Simulation summary

## Na2Te4O9 (P-1)
r2SCAN results
energy above hull (E_hull): 0.0 meV/atom
cohesive energy of the solid: 3.76 eV atom⁻¹
ρ: 4.96 g/cc
formation enthalpy with spin-orbit coupling: -1.290 eV atom⁻¹

## LaMg8 (I4/mmm)
r2SCAN results
450 nm reflectance: 72 %
550 nm reflectance: 79 %
633 nm reflectance: 76 %
650 nm reflectance: 76 %

## LaMgAu2Ga2 (P-3m1)
r2SCAN results
CIELAB lightness: 74
a* coordinate in CIELAB color space: 1
color parameter b*: 0.00
chroma in the CIE L*a*b* colour space: 2

## ordered Mg0.5Cd0.5Se (P3m1)
HSE06 results
calculated VBM–CBM gap: 2.00 eV

## AgBiP2S6 (P-1)
r²SCAN+rVV10 results
mean Bader atomic volume of silver: 20.6 Å3
mean Bader atomic volume of bismuth: 21.8 Å3
mean Bader atomic volume of phosphorus: 10.8 Å3
mean Bader atomic volume of sulfur: 25.8 Å3

## YRuCu (Imma)
r2SCAN results
average Y Bader charge: 1.54 e
average Ru Bader charge: -1.04 e
average Cu Bader charge: -0.51 e

## Ba6AgGa2 (Immm)
r2SCAN results
average Ba Bader charge: 0.85 e
average Ag Bader charge: -1.62 e
average Ga Bader charge: -1.59 e

## ordered Hf0.5Zr0.5N (P6_3/mmc)
r2SCAN results
mean Bader atomic volume of hafnium: 10.5 Å3
mean Bader atomic volume of zirconium: 13.1 Å3
mean Bader atomic volume of nitrogen: 12.0 Å3

## NaNS2O4F2 (P21/c)
r2SCAN results
bulk modulus B_0: 13 GPa

## CrV3(PO4)6 (R3)
r²SCAN+U shifted to the HSE06 gap results
long-wavelength limit of the optical refractive index n_∞: 2.20
electronic part of the relative permittivity (ε_el): 4.82
optical constant n at 589 nm: 2.63
static electronic birefringence: 0.052
birefringence value (Δn) at λ = 589 nm: 0.160
direct absorption onset at α = 1 μm⁻¹: 1.94 eV

## Ca2BiO4 (Pbam)
r2SCAN results
volume-normalized absorption cross section of a small nanosphere in water (400–700 nm): 4.1 μm²/μm³
volume-normalized absorption cross section of a small nanosphere in water (700–1350 nm): 1.4 μm²/μm³

## KSnMoF6 (P3)
r²SCAN+U results
conduction-band effective mass parallel to the ab plane: 0.88 m₀
electron effective mass m_e* along the c direction: 1.5 m₀